r2SCAN+U run on MgNi₂Fe₃Sb(PO₄)₆ (No. 1) finished: net magnetization = 0.03 μ_B/atom
r2SCAN meta-GGA run on Zr2Mn2Si2C (C2/m) finished: net magnetization = 0.00 μ_B/atom
r2SCAN meta-GGA run on NbFeRuIr (No. 47) finished: net magnetization = 0.00 μ_B/atom
r2SCAN+U run on NaNiHP₂O₇ (No. 2) finished: net magnetization = 0.00 μ_B/atom
r2SCAN+U run on SrInPuBr₆ (No. 163) finished: net magnetization = 0.56 μ_B/atom
r2SCAN meta-GGA run on TiCr₃Al₂C₂ (No. 156) finished: net magnetization = 0.00 μ_B/atom
r2SCAN+rVV10 run on RbMnNpS4 (P21/m) finished: net magnetization = 1.00 μ_B/atom
r2SCAN+U run on SrLaFeSnO₆ (No. 7) finished: net magnetization = 0.00 μ_B/atom
r2SCAN+U+rVV10 run on TlWOCl4 (C2/m) finished: net magnetization = 0.00 μ_B/atom
r2SCAN meta-GGA run on LaEuIr2B2N2 (P4mm) finished: net magnetization = 0.84 μ_B/atom
r2SCAN+U run on MnTi₂NbO₈ (No. 65) finished: net magnetization = 0.00 μ_B/atom
r2SCAN+U run on Cs3MoF7 (P4/mbm) finished: net magnetization = 0.18 μ_B/atom
r2SCAN meta-GGA run on Sc₃Co₂Pt (No. 123) finished: net magnetization = 0.15 μ_B/atom
r2SCAN meta-GGA run on La₂Fe₆Co₆P₇ (No. 174) finished: net magnetization = 0.18 μ_B/atom
r2SCAN meta-GGA run on TiPdZn (No. 107) finished: net magnetization = 0.00 μ_B/atom
r2SCAN meta-GGA run on EuMn₂GeN (No. 63) finished: net magnetization = 1.29 μ_B/atom
r2SCAN meta-GGA run on Na₂BaOsO₅ (No. 71) finished: net magnetization = 0.00 μ_B/atom
r2SCAN+U+rVV10 run on Tl2MnUCl8 (P2/m) finished: net magnetization = 0.58 μ_B/atom
r2SCAN meta-GGA run on Sr₁₁Ru₄O₂₄ (No. 88) finished: net magnetization = 0.00 μ_B/atom
r2SCAN meta-GGA run on Ca₂La (No. 8) finished: net magnetization = 0.00 μ_B/atom
r2SCAN meta-GGA run on Sr₂MnPt₄Sb₃ (No. 115) finished: net magnetization = 0.00 μ_B/atom
r2SCAN+U run on Li₁₂Mn₂O₉ (No. 1) finished: net magnetization = 0.35 μ_B/atom
r2SCAN+rVV10 run on Rb₃Np₃ZrS₈ (No. 166) finished: net magnetization = 0.80 μ_B/atom
r2SCAN meta-GGA run on Zr6Fe2Pd (Immm) finished: net magnetization = 0.07 μ_B/atom
r2SCAN meta-GGA run on Ag₂NiMn₂S₆ (No. 12) finished: net magnetization = 0.00 μ_B/atom
r2SCAN+rVV10 run on Co(C10H8N2)(C2O4) (C2) finished: net magnetization = 0.00 μ_B/atom
r2SCAN meta-GGA run on Fe₆BP₂ (No. 189) finished: net magnetization = 1.36 μ_B/atom
r2SCAN+rVV10 run on LiAg₂CeCl₈ (No. 10) finished: net magnetization = 0.08 μ_B/atom
r2SCAN+U+rVV10 run on K2VBr2Cl4 (I4/m) finished: net magnetization = 0.11 μ_B/atom
r2SCAN meta-GGA run on Zr₅Co₂ (No. 15) finished: net magnetization = 0.00 μ_B/atom
r2SCAN meta-GGA run on La6Co13Tl (I4/mcm) finished: net magnetization = 1.02 μ_B/atom
r2SCAN meta-GGA run on La₂MgCo₂ (No. 71) finished: net magnetization = 0.00 μ_B/atom